Simulation summary

1. a bilayer of GaSe-type Ga2SeTe (Te-Ga-Ga-Se from the bottom) on ZrSe2 in AbC BccB stacking, sites lettered from the bottom, anions in capitals, strained to a common lattice: DFT (LDA) (remark: not checked against measurements; rough, as the gap is nearly or fully closed) energy relative to AbC AbbA stacking 25.35 meV per unit cell, spacing of the atomic planes bounding the van der Waals gap 3.157 Å, potential step ΔV (upper minus lower vacuum) 73.5 mV, wavenumber of the rigid-layer shear mode 11.7 cm⁻¹, rigid-layer breathing mode frequency 29.6 cm⁻¹
2. initially clean monoclinic WO3(001) with 2.8 × 10¹⁴ O atoms per cm² replaced, each by 2 F atoms, reaction O(surface) + 2 HF(g) → 2 F(surface) + H2O(g), 1.08 nm² cell: HSE06//r²SCAN+rVV10 (remark: not checked against measurements) mean ΔE_rxn from zero up to this coverage -0.51 eV, average reaction energy from 1.8 per nm² to this coverage -0.60 eV
3. thermal Ir ALD recipe on Ir(211) with Ir(HFAC)(CO)2 dosed first and Si2H6 second, doses: 10 Pa for 2 s then 100 Pa for 10 s, with 5 s purges, hfac: hexafluoroacetylacetonate: a mean-field microkinetic model on r²SCAN+rVV10//rev-vdW-DF2 (worse than guessing on published processes) (remark: this model missed its lab check; every site acts as a step edge in the model; the precursor already loosens a ligand as it lands; the model has no sink for the precursor's carbon, so any that stays limits growth; no growth of Ir, with solid SiC favoured; that may be false, as this functional puts deposition too far uphill) net Ir GPC at 100 °C 0.0054 atoms/nm², net Ir GPC at 200 °C 0.0098 atoms/nm², net Ir GPC at 300 °C 0.00 atoms/nm², net Ir GPC at 400 °C 0.00 atoms/nm²
4. Mo (molybdenum) [#229], interstitial B paired with Cu substituting for Mo, 108-site supercell, 2.05 Å apart, sharing 2 host neighbours, B beside 4 Mo: PBEsol on rescaled r²SCAN geometries (remark: not checked against measurements; the interaction reaches far, so further shells and periodic images may matter) binding energy (positive for attraction) -0.029 eV
5. the gas-phase oxidative addition CoCl2 + SiH2Cl2 → Co(SiH2Cl)Cl3: ωB97X-D3(BJ) activation entropy at 298 K and 1 bar (from separated reactants, sextet path) -136.0 J/(mol K), zero-point contribution to the activation enthalpy (from separated reactants, sextet path) 0.6 kJ/mol
6. In-Zn-O in the amorphous phase (In:Zn at. ratio 1:5), Zn atom (with a share of the trapped electrons; neighbours O at 1.90 and 2.11 Å; H at 1.60 Å; nearest metal Zn at 2.88 Å; 1.6 Å from the defect) at an O vacancy with one H 2.3 Å away (charge -1; as H on metal; the missing O was bonded to 1 In and 4 Zn; the metals nearest to the vacant site are Zn at 1.5 Å, Zn at 1.7 Å, Zn at 2.0 Å, Zn at 2.4 Å and In at 2.4 Å): DFT-r2SCAN (remark: such values missed their lab check; a learned potential made the glass; it may ionize in a larger cell; metals trap two of the electrons, and in HSE06 such forms are almost never as stable as charge +1) nuclear quadrupole coupling constant C_Q of ⁶⁷Zn -38.6 MHz, electric field gradient asymmetry parameter 0.62
7. gaseous BCpMe, name: (cyclopentadienyl)(methyl)boron: ωB97M-V//ωB97X-D3(BJ) (remark: not checked against measurements) IP_ad 4.41 eV
8. bare monoclinic ZrO2(-111), Si atom (bonded to O and 3 C) of intact adsorbed SiMe3(OMe), coverage 0.75 per nm²: PBEsol ΔSCF on r²SCAN+rVV10 geometries (remark: its lab check passed, but had no case like this; at best metastable, as a reacted form is lower) Si 2p3/2 BE (vs. E_vac of the adsorbate-free surface, one-point calibration to experiment) 106.60 eV
9. the reaction Ru(cymene)(chd)* → Ru(cymene)* + chd* on Ru(0001) precovered with 10.1 H per nm², 1.59 nm² cell, chd: 1,3-cyclohexadiene, cymene: p-cymene: optB88-vdW//rev-vdW-DF2 (remark: the same calculation in rev-vdW-DF2 missed its lab check on clean surfaces' barriers; the layer rearranges into a higher form than its reference, and a lower one may exist; the search may have missed a lower arrangement of the layer; the path may rise further; only an estimate, as no saddle converged) Ea from the adsorbed reactant 1.25 eV
10. Al(CH3CH(CH2)CH3)2(Cp)(a) → Al(CH3CH(CH2)CH3)(Cp)(a) + CH3CH(CH2)CH3(a) on aluminum-terminated Ni2Al3(10-11): harmonic transition-state theory on rev-vdW-DF2 (remark: this method missed its lab check on barriers) log10 of the backward rate constant in site⁻¹ s⁻¹ at 300 °C and unit coverages 5.1, log10 of the reactive sticking coefficient at 300 °C 0.0
11. the gas-phase protolysis BBr3 + PH3 → BBr2PH2 + HBr: ωB97X-D3(BJ) length of the newly formed B–P bond in the first product 1.89 Å, Mayer bond index for the B-P bond formed in the first product 1.23, net atomic charge of B in the first product by Hirshfeld partitioning 0.05 e, length of the newly formed H–Br bond in the second product 1.42 Å, BO_Mayer(H–Br) of the new bond in product 2 0.99
12. Pbcn HfO2 (010) slab in vacuum (6 cation layers), indexed on a 4.9 × 5.7 × 5.2 Å cell, with 1 H2O taken up on each face per 25 Å² cell: r²SCAN+rVV10 (remark: not checked against measurements; it may have no barrier to the lower form; only metastable) average cation Bader charge in cation layer 1 from the surface (averaged over both surfaces) 2.62 e, average cation Bader charge in cation layer 2 from the surface (averaged over both surfaces) 2.66 e, average cation Bader charge in cation layer 3 from the surface (averaged over both surfaces) 2.66 e
13. hydrolysis of the Ge–O bond in the SiGe cluster model GeH2(SiH3)-OH by H2O in aqueous solution, 3 further explicit waters, in pure water, associative path: r²SCAN-D4/SMD//B3LYP-D4 (remark: this method missed its lab check; in ωB97M-V/SMD it lies below a neighboring minimum, so is no barrier from that side) G_rel of the 1st TS (Ge–O formation with 2-fold H transfer, 25 °C, separated reactants as reference) 86.7 kJ/mol, Gibbs free energy of TS2 (Ge–O bond cleavage with 2 H transfers) relative to the separated reactants at 25 °C 86.2 kJ/mol
14. single Cl adatom on bare rutile TiO2(110): HSE06+D3(BJ)//r²SCAN+rVV10 (remark: not checked against measurements; the program warned about an electronic state; may depend on the cell and k-mesh; depends on the slab's thickness) adsorption energy relative to the free atom (negative = bound) -0.097 eV
15. clean Pt(111) surface, C atom (bonded to H and 2 C, and to Pt of the surface) of intact adsorbed acetylacetone (enol), coverage 0.94 per nm²: r²SCAN ΔSCF on r²SCAN+rVV10 geometries (remark: not checked against measurements) core-level C 1s binding-energy shift (relative to C bonded to H and 2 C in gaseous Hacac, after adding the adsorbate-free surface's work function) -0.28 eV, initial-state part of the C 1s shift (relative to C bonded to H and 2 C in gaseous Hacac, after adding the adsorbate-free surface's work function) 2.60 eV, final-state (screening) part of the C 1s shift (relative to C bonded to H and 2 C in gaseous Hacac, after adding the adsorbate-free surface's work function) -2.88 eV
16. Si(100)-(2×1), with one NH2 and one H on each dimer, and every NH2 on the same side of the row, band of the antisymmetric Si-C stretch of CH3 bonded to Si (mixed with the rock of CH3 bonded to Si; 2 modes per cell) at the reacting site after the step N-H* + SiMe3(NMe2) → N-SiMe3* + HNMe2, 1.2 nm² cell: r²SCAN+rVV10 (remark: not checked against measurements; the product may have lower forms) infrared intensity I⊥ (per cell, field perpendicular to the surface plane) 0.7 km/mol